Within mBEEF, BiSeO in I4/mmm is found to have a mean electron mass of 0.34 electron masses.